When the reaction SiH3Cl* → SiH3* + Cl* on Si-terminated MnP-type RhSi(011) (axes b < a < c) precovered with 4.4 PF3 per nm² (1.58 nm² cell) is calculated with rev-vdW-DF2 (remark: this method missed its lab check on clean surfaces' barriers; an adsorbed state may be short-lived), the activation energy from the adsorbed reactant is 1.36 eV.
When the band of the Si-O stretch of OH bonded to Si (the higher in wavenumber of 2 such; one mode per cell) at the reacting site before the step O-H* + MoO2Cl2 → O-MoO2Cl* + HCl on 4H-SiC(0001) surface with each topmost Si atom terminated by one OH group (cell area 1.0 nm²) is calculated with r2SCAN+rVV10 (remark: an idealized termination), the d<sub>avg</sub> of the bonds involved in the stretching mode is 1.654 angstrom and the interatomic force constant along the bond axis, from the Cartesian Hessian is 23.5 eV/Å².
We ran r2SCAN on the Pt-C pair (Pt on Ni's site and C off-centre on a vacant Ni site) in orthorhombic NiSi in Pnma (MnP prototype, 96 sites in the supercell, d = 3.28 Å, site distance 2.65 Å, common host neighbours: 1, 4 Si + 1 Ni around C) and found that its relaxation volume difference ΔΩ<sub>rel</sub> (pair minus sum of isolated defects) is 0.2 Å^3, its greatest distance moved by a host atom is 0.63 angstrom, its net Bader charge of platinum is -1.72 e, its closest Pt-Si contact is 2.33 angstrom, its Pt off-site displacement is 0.06 angstrom and its net Bader charge of carbon is -2.52 e.
When As-on-Ga substitution close to the HfO<sub>2</sub>/GaAs(110) heterointerface (in GaAs, 7.1 Å off interface 2, lower face (110) of GaAs against HfO<sub>2</sub>, bonded to 4 As) is calculated with HSE06 (remark: one site in one model; this method missed its lab check), the trap energy E<sub>T</sub> − E<sub>V</sub> for the +2/+1 transition, with respect to the GaAs valence band is 0.38 eV, the E<sub>C</sub> − E<sub>t</sub> (+2/+1, GaAs) is 0.86 eV, the thermodynamic charge-state transition energy (+2/+1) measured from the valence band top of amorphous HfO<sub>2</sub> is 3.58 eV, the (+2/+1) charge transition level below the CBM of amorphous HfO<sub>2</sub> is 1.98 eV, the trap energy E<sub>T</sub> − E<sub>V</sub> for the +1/0 transition, with respect to the GaAs valence band is 0.75 eV and the E<sub>C</sub> − E<sub>t</sub> (+1/0, GaAs) is 0.50 eV.
We ran r2SCAN on r2SCAN+rVV10 geometries on a C atom (bonded to H, O and 2 C) of intact adsorbed AlMe2(OiPr) on (2×1)-reconstructed Si(100) surface with one Si–NH<sub>2</sub> and one Si–H per dimer, all Si–NH<sub>2</sub> on the same side of the row (surface coverage 0.85 nm⁻²) and found that its ground-state Bader charge of C is 0.63 e, its atoms-in-molecules (AIM) charge on C with the core vacancy present and its charge counted is -0.52 e and its ΔN<sub>Bader</sub> of the adsorbate (core-hole state minus ground state, overestimates charge transfer) is 0.09.
We ran HSE06 ΔSCF on r2SCAN+rVV10 geometries on a C atom (bonded to 3 C and Ru; one of 2 alike) of intact adsorbed Ru(EtCp)2 on clean AlN(10-10) (surface coverage 0.59 nm⁻²) (remark: not checked against measurements; partly dissociated, with a bond stretched by over 18%) and found that its core-level C 1s binding-energy shift (relative to C bonded to 3 C and Ru in gaseous Ru(EtCp)2) is -0.46 eV.
When the reaction Ru(acac)2(CO)2* + O* → Ru(CH3C(O)CHC(CH2)O)(acac)(CO)2* + OH* on Ru(10-11) (acac: acetylacetonate) is calculated with harmonic transition-state theory on rev-vdW-DF2 (remark: this method missed its lab check on barriers), the lg(k<sub>f</sub>/s⁻¹) at 200 °C, site-normalised, unit coverages is 0.9, the lg(k<sub>f</sub>/s⁻¹) at 300 °C, site-normalised, unit coverages is 3.0, the lg(k<sub>f</sub>/s⁻¹) at 400 °C, site-normalised, unit coverages is 4.5 and the log10 of the reverse rate coefficient in s⁻¹ per surface site at 300 °C, for unit coverages of the reacting species is -0.1.
When interstitial W in monoclinic HfO2 in P21/c (net spin 0 μB at charge +4 and 1 μB at charge +3) is calculated with HISS (remark: the spin is unsure; a lower electronic state was found; an unsure charge correction; such values missed their lab check), the reorganisation energy λ for q = +4, starting at the q = +3 equilibrium geometry is 1.05 eV, the Huang–Rhys factor S for relaxation in charge state +4 from the geometry of charge state +3 is 25, the effective phonon energy ħΩ in charge state +4, along the +4/+3 configuration coordinate is 35 meV, the reorganisation energy λ for q = +3, starting at the q = +4 equilibrium geometry is 1.03 eV, the Huang–Rhys factor S for relaxation in charge state +3 from the geometry of charge state +4 is 26 and the effective phonon energy ħΩ in charge state +3, along the +4/+3 configuration coordinate is 34 meV.